DFT results

C16H12NiO12 (space group P-1) was studied in r²SCAN+rVV10 and HSE06, where its band center of the strongest IR absorption equals 3187 1/cm, its absolute infrared intensity of the most intense band equals 4685 km/mol, its total infrared intensity equals 26844 km/mol and its highest polar longitudinal optical phonon frequency equals 3613 1/cm.
Within r²SCAN and HSE06, Y3IrO7 (space group Cmcm) is found to have a band center of the strongest IR absorption of 295 1/cm, an absolute infrared intensity of the most intense band of 1464 km/mol, a total infrared intensity of 11913 km/mol and a highest polar longitudinal optical phonon frequency of 730 1/cm.
marcasite FeS2 was studied in r²SCAN, where its band center of the strongest IR absorption equals 406 1/cm, its absolute infrared intensity of the most intense band equals 504 km/mol, its total infrared intensity equals 1225 km/mol and its highest polar longitudinal optical phonon frequency equals 456 1/cm.
rhombohedral RbLuSe2 (space group R-3m) was studied in r²SCAN+rVV10 and r²SCAN, where its band center of the strongest IR absorption equals 129 1/cm, its absolute infrared intensity of the most intense band equals 548 km/mol, its total infrared intensity equals 684 km/mol and its highest polar longitudinal optical phonon frequency equals 204 1/cm.